We ran optB88-vdW//rev-vdW-DF2 on the reaction Rh(hfac)(CO)2* → Rh(CO)2* + hfac* on Rh(111) precovered with 11.4 Al per nm² (1.57 nm² cell, hfac: hexafluoroacetylacetonate) (remark: the same calculation in rev-vdW-DF2 missed its lab check on clean surfaces' barriers; the surface itself rearranges; it may split as it lands; the layer has a lower arrangement that the search missed; the search may have missed a lower arrangement of the layer) and found that its activation barrier relative to the adsorbed reactant is 0.56 eV.

When the reaction O(g) → O(surface) on O-covered ZrN(100) at a coverage of 2.4 O atoms/nm², starting from the clean surface (0.84 nm^2 surface supercell) is calculated with r²SCAN+rVV10 (remark: not checked against measurements; a rebuilt layer, which a real surface needn't reach), the cumulative average reaction energy up to this coverage, starting from zero is -6.51 eV.

When O at the Sb position in zincblende GaSb (F-43m) (charge +1, atom: Ga with 1 O at 2.02 Å and 3 Sb at 2.67 to 2.75 Å, 2.0 Å from the defect) is calculated with PBEsol ΔSCF on r²SCAN geometries (remark: such values missed their lab check, which had only other elements; one k-point can split like atoms by about 0.3 eV; less sure, as charge may have moved towards the hole), the binding-energy shift of the Ga 2p photoemission peak from its position in the defect-free material is 0.50 eV.

When a Cl atom (bonded to Ir of the surface) of reacted NbCl5 (split into Cl4Nb (on Ir and O) and Cl (on Ir)) on p(2×2)-O/Ir(111) (0.25 ML, fcc hollow) (adsorbed at a surface density of 0.98 × 10¹⁴ per cm²) is calculated with r²SCAN ΔSCF on r²SCAN+rVV10 geometries (remark: its lab check passed, but had no case like this; other products may be lower), the EB(Cl 2p3/2) (EF = 0, calibrated to one experimental line) is 196.73 eV.

We ran r²SCAN with semicore states on a Ga atom (bonded to 5 O at 1.88 to 2.06 Å) in amorphous Ga-Zn oxide (Ga:Zn = 5:1) (defect-free, quenched sample 6) (remark: such values missed their lab check; a learned potential made the glass) and found that its ⁷¹Ga QCC (C_Q) is -6.2 MHz.

We ran TASK on r²SCAN geometries on InAs (F-43m) with Ca on 3.12% of the In sites (5.6×10²⁰ cm⁻³) (periodic array of neutral dopants, at the undoped r2SCAN+rVV10 lattice, no spin-orbit coupling) (remark: not checked against measurements) and found that its doped-to-undoped band velocity ratio at the Fermi surface, corrected for supercell band folding is 0.86, its spectral weight of the band crossing EF after unfolding is 90 %, its proportion of the band's wavefunction weight on Ca sites at E = EF is 2.0 % and its band weight on replaced host atom (undoped, at FS) is 0.8 %.

We ran LAK on r²SCAN geometries on 7.6×10²⁰ cm⁻³ V-doped SiC (polytype 3C, F-43m, Si-site dopant fraction 1.56%) (neutral dopant in a -42m configuration, repeated periodically, cell clamped at the dopant-free r2SCAN lattice, SO coupling ignored) (remark: not checked against measurements; another form is close in energy, and other methods may prefer it) and found that its mean position of the minority-spin V d resonance in the conduction band with respect to the valence band top is 3.42 eV, its onset of the minority-spin V d-derived conduction-band states above the VBM is 2.72 eV, its highest energy of the minority-spin V d-like states in the conduction band above the top of the valence band is 4.04 eV, its occupied fraction of the V d-derived minority-spin level inside the conduction band is 0.0 % and its V projection of the minority-spin V d-like band in the CB is 57 %.

We ran r2SCAN meta-GGA on the 12 O atoms (those within 4 Å of the defect) at an O vacancy (charge +2; the missing O was bonded to 1 In and 3 Zn; nearest metals Zn at 1.9 Å, Zn at 2.4 Å, Zn at 2.4 Å, In at 2.6 Å and Zn at 3.1 Å) in amorphous In-Ga-Zn-O (In:Ga:Zn = 2:1:2) (remark: not checked against measurements; a learned potential made the glass; without the cell's charged background, about 0.2 eV higher per unit of positive charge) and found that its average defect-induced change in the initial-state O 1s binding energy of the same atoms is 0.21 eV.

When an In atom (bonded to 6 O; to 5 O without the defect; 3.39 Å from the defect) at interstitial H (charge -1; as H on metal; nearest metals Zn at 1.8 Å, In at 2.0 Å, In at 2.1 Å, Zn at 2.9 Å and Zn at 2.9 Å) in amorphous In-Zn-O with In:Zn = 1:2 is calculated with r2SCAN meta-GGA (remark: such values missed their lab check, which had only other elements; a learned potential made the glass; usually not the lowest form at this charge; includes a lasting rearrangement of the glass), the C_Q (e²qQ/h) of ¹¹⁵In is -136 MHz and the asymmetry ηQ of the quadrupole coupling tensor is 0.59.

We ran HSE06 ΔSCF on r²SCAN+rVV10 geometries on an N atom (bonded to 2 C) of intact adsorbed 1,2,4-triazole on hydroxylated anatase TiO2 (001) facet with 4.7 singly coordinated OH groups per nm² (adsorbed at a surface density of 0.78 × 10¹⁴ per cm²) (remark: not checked against measurements; the real surface's full reconstruction is left out) and found that its core-level N 1s binding-energy shift (relative to N bonded to 2 C in gaseous triazole) is -0.25 eV.

We ran HSE06 on r²SCAN geometries on a Zn atom (bonded to 4 O; 3.43 Å from the defect) at interstitial H (charge -1; as a hydroxyl; nearest metals In at 2.5 Å, Zn at 2.6 Å, In at 2.7 Å, In at 2.7 Å and Zn at 2.8 Å) in amorphous In-Ga-Zn-O (In:Ga:Zn = 1:2:1) (remark: such values missed their lab check; a learned potential made the glass; it may ionize in a larger cell; metals trap two of the electrons, and in HSE06 such forms are almost never as stable as charge +1; includes a lasting rearrangement of the glass) and found that its ⁶⁷Zn NQCC (C_Q) is 36.5 MHz.

We ran PBEsol on r²SCAN geometries on a single interstitial Au atom in a-Ni50Ta50 (geometry-optimized from the largest cavities, site average) (remark: not checked against measurements; a learned potential made the glass; other atoms move most in some hops) and found that its insertion energy at the transition state of the easiest hop, with respect to bulk Au is 2.73 eV.

We ran transition-state theory on ωB97M-V//r²SCAN+rVV10 on the etch step (*NH)2(*O)SiF + HF(g) + NH3(g) → (*NH)(*O)SiF2···*NH2 + NH3(g) (HF adding across the Si-N back bond, with NH3 as the proton's relay; NH in place of two of the site's O neighbours) on α-cristobalite SiO2(101) with 4.9 single silanols per nm² (1.63 nm² cell) (remark: r2SCAN+rVV10 missed its lab check on barriers; a higher saddle may lie on the way; the products lie above the transition state; the saddle covers only a later part of the step) and found that its log10 k_ads→TS (s⁻¹) at 25 °C, adsorbed state as reactant is 3.7, its log10 k_ads→TS (s⁻¹) at 250 °C, adsorbed state as reactant is 7.5 and its log10 k_ads→TS (s⁻¹) at 600 °C, adsorbed state as reactant is 9.6.

We ran r²SCAN+rVV10 on HNMe2 adsorbed on fluorinated α-Al2O3(0001), with 5.1 terminal F and 5.1 bridging F per nm² (coverage 0.73 per nm², intact) (remark: a bond of the surface opens) and found that its net charge of the adsorbed species by Bader partitioning is 0.06 e and its vacuum energy level shift on adsorption is -1.29 eV.

We ran r2SCAN meta-GGA on Zn located at the Σ7 (0001) twist grain boundary of hcp Ru (Ru substitutional site, 3.2 Å off the boundary plane, 1 solute/1.33 nm²) (remark: this method missed its lab check) and found that its segregation energy ΔE_seg from a bulk Ru substitutional site (negative if bound) is 0.07 eV.

We ran r²SCAN+rVV10 on the reaction Zr(C2H5)* + F* + Zn(C2H5)2(g) → Zr(C2H5)2* + ZnF(C2H5)(g) at a top Zr atom (originally bonded to 6 F) on amorphous-state ZrF4 (1.39 nm^2 surface supercell) (remark: not checked against measurements; one site of one small amorphous model) and found that its reaction energy ΔE for taking up the ligand is 1.31 eV.